Computed values

Formula & System & Method & Remark & Shortest H–Al bond length between adsorbate and surface [Å] & max. Al-C bond length (adsorbate) [Å] & Al-H bond length of the adsorbed species [Å] \\
\hline
AlH(CH3)2 on aluminum-terminated γ-TiAl(110) with a pre-existing bromine coverage of 7.3 atoms per nm² & slab cell with a surface area of 1.37 nm² & rev-vdW-DF2 & the surface itself rearranges; the layer has a lower arrangement that the search missed; may include a further rebuilding of the surface & 1.73 & 1.97 & 1.71 \\